Simulation summary

We ran r2SCAN + transition-state theory with r2SCAN vibrations on the adatom in the W/bcc-W(310) system (non-reconstructed surface) (remark: this method missed its lab check) and found that its log10 D of the defect itself, not weighted by its concentration, in cm²/s at 300 °C across [001] is -27.5, its log10 of the mass-transport surface diffusion coefficient multiplied by layer thickness (δD, cm³/s) at 100 °C, ⊥ [001] is -53.3, its log10 of the mass-transport surface diffusion coefficient multiplied by layer thickness (δD, cm³/s) at 300 °C, ⊥ [001] is -37.8 and its log10 of the mass-transport surface diffusion coefficient multiplied by layer thickness (δD, cm³/s) at 400 °C, ⊥ [001] is -33.5.
When an O atom (bonded to 1 In, 2 Ga and 1 Zn at 1.86 to 2.43 Å) in melt-quenched amorphous InGaZnO4 (quench rate 270 K/ps) (undefected host, quenched structure no. 8) is calculated with r2SCAN with semicore states (remark: such values missed their lab check; a learned potential made the glass), the ¹⁷O quadrupole coupling constant (C_Q) is 3.45 MHz.
We ran HSE06 ΔSCF on r2SCAN+rVV10 geometries on a Hf atom (bonded to 4 I, and to O of the surface) of intact adsorbed HfI4 on OH-terminated m-HfO2(-111) (terminal OH: 2.3 nm⁻², bridging OH: 2.3 nm⁻²) (at a coverage of 0.76/nm²) (remark: its lab check passed, but had no case like this; at best metastable, as a reacted form is lower; a bond of the surface opens; less sure for a transition metal in a compound) and found that its Hf 4f7/2 binding energy shift relative to the substrate peak is 0.86 eV.
We ran r2SCAN on heavily bismuth-doped SnO2 (P42/mnm) with 2.08% tin-site substitution (5.7×10²⁰ cm⁻³) (periodic dopants in the neutral charge state, lattice vectors of the r2SCAN-relaxed undoped host, spin-orbit effects omitted) (remark: not checked against measurements; its carriers are neither clearly free nor bound) and found that its calculated mean energy of the majority-spin in-gap impurity band above the valence band maximum is 1.37 eV, its calculated in-gap impurity band minimum above the VBM (majority spin) is 1.15 eV, its calculated upper edge of the majority-spin impurity band in the gap, measured from the valence band maximum is 1.41 eV, its occupied fraction of the impurity-derived majority-spin gap states is 97 %, its weight of the majority-spin in-gap impurity states on the Bi site is 29 % and its proportion of the impurity-induced majority-spin gap states on the bismuth atom's nearest neighbours is 46 %.